First-principles data

According to HSE06 on r2SCAN geometries, an O atom (neighbours Ga at 1.87 Å (which has 4 O), Zn at 1.89 Å (4 O), In at 2.06 Å (5 O); 3.23 Å from the defect) at an O vacancy (charge 0; the missing O was bonded to 1 Ga and 3 Zn; nearest metals Zn at 1.7 Å, Ga at 1.8 Å, Zn at 2.2 Å, Zn at 3.3 Å and Zn at 3.5 Å) in a-InGaZnO4 at a low density of 5.53 g/cm³ (remark: such values missed their lab check; a learned potential made the glass) has a nuclear quadrupole coupling constant C_Q of ¹⁷O of 3.94 MHz and an electric-field-gradient (EFG) asymmetry η of 0.28.